Simulation summary

adsorbate-free Au (111) facet, surface Au atom (bonded to 9 Au, and to N of the adsorbate; 0.2 Å above the adsorbate-free surface's top heavy atom; one of 2 alike) beside the adsorbed product of the step SiMe3(NMe2) → SiMe3* + NMe2*, adsorbed at an areal density of 0.86/nm²
functional: RPBE ΔSCF on r2SCAN+rVV10 geometries
remark: its lab check passed, but had no case like this; the real surface's full reconstruction is left out; the product may have lower forms
EB(Au 4f7/2) (EF = 0, calibrated to one experimental line): 83.47 eV
Au 4f7/2 binding energy shift relative to the substrate peak: -0.47 eV